S out-diffusion at the Si-terminated MnP-type RhSi(011) surface, axes b < a < c, 1.3 S atoms/nm², from its most stable site 2.15 to 4.3 Å deep to that up to 2.15 Å deep by rev-vdW-DF2 + harmonic transition-state theory (remark: not checked against measurements; a whole plane shifted sideways, so it may depend on the slab's size; a lower route may have been missed; rough, as the saddle is mainly a motion of other atoms; the saddle leads to a state with a displaced host atom) => log10 of the rate constant in s⁻¹ (200 °C) -5.7, log10 of the rate constant in s⁻¹ (300 °C) -2.4, log10 of the rate constant in s⁻¹ (400 °C) -0.1
S diffusion into the Nb(110) surface, 1.6 S atoms/nm², from its most stable site up to 2.15 Å deep to that 2.15 to 4.3 Å deep by rev-vdW-DF2 + harmonic transition-state theory (remark: not checked against measurements; a host atom moved far off its site) => log10 of the rate constant in s⁻¹ (200 °C) -7.5, log10 of the rate constant in s⁻¹ (300 °C) -4.0, log10 of the rate constant in s⁻¹ (400 °C) -1.5
S diffusion into the Al-terminated Al3Ta(110) surface, 1.4 S atoms/nm², from its most stable site on the surface to that 2.15 to 5 Å deep by rev-vdW-DF2 + harmonic transition-state theory (remark: not checked against measurements; the saddle leads to a state with a displaced host atom) => log10 of the rate constant in s⁻¹ (200 °C) -51.3, log10 of the rate constant in s⁻¹ (300 °C) -40.2, log10 of the rate constant in s⁻¹ (400 °C) -32.3
H diffusion into the Pd(111) surface, the most weakly bound atom of an adsorbed layer of 10.1 H atoms/nm² (6 per cell), with the others left on the surface, from its most stable site on the surface to that up to 2.15 Å deep, no tunneling by rev-vdW-DF2 + harmonic transition-state theory (remark: not checked against measurements) => log10 of the rate constant in s⁻¹ (200 °C) 8.1, log10 of the rate constant in s⁻¹ (300 °C) 8.9, log10 of the rate constant in s⁻¹ (400 °C) 9.6
inward diffusion of B at the Al/Co-terminated CoAl(110) surface, 1.5 B atoms/nm², from its most stable site on the surface to that up to 2.15 Å deep by RPBE + harmonic transition-state theory on rescaled rev-vdW-DF2 geometries and vibrations (remark: not checked against measurements) => log10 of the rate constant in s⁻¹ (200 °C) -3.0, log10 of the rate constant in s⁻¹ (300 °C) -0.2, log10 of the rate constant in s⁻¹ (400 °C) 1.7
outward diffusion of O at the Si-terminated C49-TiSi2(021) surface, axes a < c < b, the most weakly bound atom of an adsorbed layer of 4.9 O atoms/nm² (4 per cell), with the others left on the surface, from its most stable site 2.37 to 4.73 Å deep to that up to 2.37 Å deep by BEEF-vdW + harmonic transition-state theory on rescaled rev-vdW-DF2 geometries and vibrations (remark: not checked against measurements; the real surface would probably be partly covered by its own adatoms) => log10 of the rate constant in s⁻¹ (200 °C) 6.9, log10 of the rate constant in s⁻¹ (300 °C) 8.0, log10 of the rate constant in s⁻¹ (400 °C) 8.7
F diffusion into the Si-terminated IrSi(011) surface, axes b < a < c, the most weakly bound atom of an adsorbed layer of 5.1 F atoms/nm² (4 per cell), with the others left on the surface, from its most stable site up to 2.15 Å deep to that 2.15 to 4.3 Å deep by rev-vdW-DF2 + harmonic transition-state theory (remark: not checked against measurements; a host atom moved far off its site; a whole plane shifted sideways, so it may depend on the slab's size) => log10 of the rate constant in s⁻¹ (200 °C) -4.6, log10 of the rate constant in s⁻¹ (300 °C) -1.7, log10 of the rate constant in s⁻¹ (400 °C) 0.4
vitreous TiSi2O6, reaction Si-O + NH3 → Si-NH2 + H-O of one molecule with one Si-O bond, at one 1.61 Å bond picked as typical, with the attacked Si bonded to 4 O, and the leaving O to 2 Si at an angle of 134° to the bond by transition-state theory on r2SCAN+rVV10 (remark: not checked against measurements; a learned potential made the glass; other bonds change too; may be several orders of magnitude too high; the search is unsure in glasses with a metal; includes the molecule's move from another atom, where it may react more easily; the attacked bond doesn't fully break; no tunnelling or back reaction) => log10 of the rate constant in s⁻¹ (once the molecule is beside the bond, 25 °C) -32.6
vitreous HfO2, reaction Hf-O + H2S → Hf-SH + H-O of one molecule with one Hf-O bond, at one 2.08 Å bond picked for a low transition state and for a low product, with the attacked Hf bonded to 6 O, and the leaving O to 3 Hf at angles of 106° and 147° to the bond by transition-state theory on r2SCAN+rVV10 (remark: not checked against measurements; a learned potential made the glass; other bonds change too; the search is unsure in glasses with a metal; the highest of 2 saddles; the attacked bond doesn't fully break; a higher saddle may lie on the way; no tunnelling or back reaction) => log10 of the rate constant in s⁻¹ (once the molecule is beside the bond, 400 °C) 3.3, log10 of the rate per bond in s⁻¹ (in equilibrium with the gas at 1 bar, 400 °C) -8.7, log10 of the rate constant in s⁻¹ (once the molecule is beside the bond, 900 °C) 7.5, log10 of the rate per bond in s⁻¹ (in equilibrium with the gas at 1 bar, 900 °C) -3.1
inward Si transport at the ε-TaN(10-11) surface terminated by N, 1.2 Si atoms/nm², from its most stable site on the surface to that 2.15 to 4.3 Å deep by r2SCAN+rVV10 + harmonic transition-state theory on rescaled rev-vdW-DF2 geometries and vibrations (remark: not checked against measurements; the saddle leads to a state with a displaced host atom) => log10 of the rate constant in s⁻¹ (200 °C) -82.9, log10 of the rate constant in s⁻¹ (300 °C) -66.3, log10 of the rate constant in s⁻¹ (400 °C) -54.7
inward diffusion of F at the W(100) surface, 1.2 F atoms/nm², from its most stable site on the surface to that up to 2.15 Å deep by RPBE + harmonic transition-state theory on rescaled rev-vdW-DF2 geometries and vibrations (remark: not checked against measurements) => log10 of the rate constant in s⁻¹ (200 °C) -64.4, log10 of the rate constant in s⁻¹ (300 °C) -51.1, log10 of the rate constant in s⁻¹ (400 °C) -41.8
diffusion of subsurface O toward the Ti(0001) surface, 1.9 O atoms/nm², from its most stable site up to 2.15 Å deep to that on the surface by rev-vdW-DF2 + harmonic transition-state theory (remark: this method missed its lab check; magnetic, but relaxed without spin) => log10 of the rate constant in s⁻¹ (200 °C) 3.8, log10 of the rate constant in s⁻¹ (300 °C) 5.4, log10 of the rate constant in s⁻¹ (400 °C) 6.6
N out-diffusion at the stepped Mo(321) surface, the most weakly bound atom of an adsorbed layer of 5.4 N atoms/nm² (3 per cell), with the others left on the surface, from its most stable site 2.15 to 4.3 Å deep to that up to 2.15 Å deep by RPBE + harmonic transition-state theory on rescaled rev-vdW-DF2 geometries and vibrations (remark: not checked against measurements; a whole plane shifted sideways, so it may depend on the slab's size) => log10 of the rate constant in s⁻¹ (200 °C) 1.7, log10 of the rate constant in s⁻¹ (300 °C) 3.7, log10 of the rate constant in s⁻¹ (400 °C) 5.1
H diffusion into the Si-terminated ZrSi2(021) surface, axes c < a < b, 1.6 H atoms/nm², from its most stable site on the surface to that up to 2.58 Å deep, no tunneling by r2SCAN+rVV10 + harmonic transition-state theory on rescaled rev-vdW-DF2 geometries and vibrations (remark: not checked against measurements) => log10 of the rate constant in s⁻¹ (200 °C) 3.0, log10 of the rate constant in s⁻¹ (300 °C) 4.7, log10 of the rate constant in s⁻¹ (400 °C) 5.9
F diffusion into the Ir(111) surface, the most weakly bound atom of an adsorbed layer of 10.3 F atoms/nm² (6 per cell), with the others left on the surface, from its most stable site on the surface to that 2.15 to 4.3 Å deep by BEEF-vdW + harmonic transition-state theory on rescaled rev-vdW-DF2 geometries and vibrations (remark: not checked against measurements; rough, as the saddle is mainly a motion of other atoms; the saddle leads to a state with a displaced host atom) => log10 of the rate constant in s⁻¹ (200 °C) -52.0, log10 of the rate constant in s⁻¹ (300 °C) -40.7, log10 of the rate constant in s⁻¹ (400 °C) -32.7
vitreous ZnSnO3, reaction Sn-O + NH3 → Sn-NH2 + H-O of one molecule with one Sn-O bond, at one 1.96 Å bond picked for a low transition state, with the attacked Sn bonded to 5 O, and the leaving O to 1 Sn and 2 Zn at angles of 110° and 112° to the bond by transition-state theory on r2SCAN+rVV10 (remark: not checked against measurements; a learned potential made the glass; other bonds change too; the search is unsure in glasses with a metal; rough, as the saddle's unstable mode wasn't resolved; the attacked bond doesn't fully break; a higher saddle may lie on the way; no tunnelling or back reaction) => log10 of the rate constant in s⁻¹ (once the molecule is beside the bond, 400 °C) 9.5, log10 of the rate constant in s⁻¹ (once the molecule is beside the bond, 900 °C) 11.0
outward hopping of Cl atoms at the NiSi(111) surface with Ni/Si termination, axes b < a < c, 1.3 Cl atoms/nm², from its most stable site 2.15 to 4.3 Å deep to that on the surface by RPBE + harmonic transition-state theory on rescaled rev-vdW-DF2 geometries and vibrations (remark: not checked against measurements; a whole plane shifted sideways, so it may depend on the slab's size; metastable, as a structure with a displaced host atom lies over 1 eV lower; rough, as the saddle is mainly a motion of other atoms; the saddle leads to a state with a displaced host atom; almost no barrier, so only a formal rate) => log10 of the rate constant in s⁻¹ (200 °C) 12.4, log10 of the rate constant in s⁻¹ (300 °C) 12.4, log10 of the rate constant in s⁻¹ (400 °C) 12.4
amorphous HfSiO4, reaction Hf-O + CH3OH → Hf-OCH3 + H-O of one molecule with one Hf-O bond, at one 1.98 Å bond picked for a low transition state, with the attacked Hf bonded to 6 O, and the leaving O to 1 Si and 1 Hf at an angle of 142° to the bond by transition-state theory on r2SCAN+rVV10 (remark: not checked against measurements; a learned potential made the glass; other bonds change too; may be several orders of magnitude too high; the search is unsure in glasses with a metal; the attacked bond doesn't fully break; a higher saddle may lie on the way; no tunnelling or back reaction) => log10 of the rate constant in s⁻¹ (once the molecule is beside the bond, 25 °C) 8.3, log10 of the rate per bond in s⁻¹ (in equilibrium with the gas at 1 bar, 25 °C) 8.3
near-surface diffusion of N deeper into Al/Ru-terminated RuAl(110), 1.3 N atoms/nm², from its most stable site on the surface to that up to 2.15 Å deep by rev-vdW-DF2 + harmonic transition-state theory (remark: not checked against measurements) => log10 of the rate constant in s⁻¹ (200 °C) -2.5, log10 of the rate constant in s⁻¹ (300 °C) 0.2, log10 of the rate constant in s⁻¹ (400 °C) 2.1
B diffusion into the Ru(10-11) surface, 1.5 B atoms/nm², from its most stable site up to 2.15 Å deep to that 2.15 to 4.3 Å deep by rev-vdW-DF2 + harmonic transition-state theory (remark: not checked against measurements; a host atom moved far off its site) => log10 of the rate constant in s⁻¹ (200 °C) -11.6, log10 of the rate constant in s⁻¹ (300 °C) -7.4, log10 of the rate constant in s⁻¹ (400 °C) -4.4
N diffusion into the Al-terminated NiAl(100) surface, 1.5 N atoms/nm², from its most stable site on the surface to that up to 2.15 Å deep by r2SCAN+rVV10 + harmonic transition-state theory on rescaled rev-vdW-DF2 geometries and vibrations (remark: not checked against measurements) => log10 of the rate constant in s⁻¹ (200 °C) -15.2, log10 of the rate constant in s⁻¹ (300 °C) -10.3, log10 of the rate constant in s⁻¹ (400 °C) -6.9
vitreous Al3O3N, reaction Al-O + H2 → Al-H + H-O of one molecule with one Al-O bond, at one 1.76 Å bond picked as typical, with the attacked Al bonded to 2 O and 2 N, and the leaving O to 3 Al at angles of 93° and 137° to the bond by transition-state theory on r2SCAN+rVV10 (remark: not checked against measurements; a learned potential made the glass; other bonds change too; may be several orders of magnitude too high; the search is unsure in glasses with a metal; the attacked bond doesn't fully break; no tunnelling or back reaction) => log10 of the rate constant in s⁻¹ (once the molecule is beside the bond, 25 °C) -15.7, log10 of the rate per bond in s⁻¹ (in equilibrium with the gas at 1 bar, 25 °C) -34.2
outward migration of atomic phosphorus at the silicon-terminated (10-12) surface of TaSi2, 1.0 P atoms/nm², from its most stable site up to 2.15 Å deep to that on the surface by BEEF-vdW + harmonic transition-state theory on rescaled rev-vdW-DF2 geometries and vibrations (remark: not checked against measurements; a host atom moved far off its site; metastable, as a structure with a displaced host atom lies over 1 eV lower; rough, as the saddle is mainly a motion of other atoms) => log10 of the rate constant in s⁻¹ (200 °C) 9.9, log10 of the rate constant in s⁻¹ (300 °C) 10.4, log10 of the rate constant in s⁻¹ (400 °C) 10.8
vitreous Si4O5N2, reaction Si-N + HBr → Si-Br + H-N of one molecule with one Si-N bond, at one 1.73 Å bond picked as typical, with the attacked Si bonded to 3 O and 1 N, and the leaving N to 3 Si at angles of 111° and 117° to the bond by transition-state theory on r2SCAN+rVV10 (remark: not checked against measurements; a learned potential made the glass; may be several orders of magnitude too high; the highest of 2 saddles; the attacked bond doesn't fully break; no tunnelling or back reaction) => log10 of the rate constant in s⁻¹ (once the molecule is beside the bond, 25 °C) -27.7, log10 of the rate per bond in s⁻¹ (in equilibrium with the gas at 1 bar, 25 °C) -28.4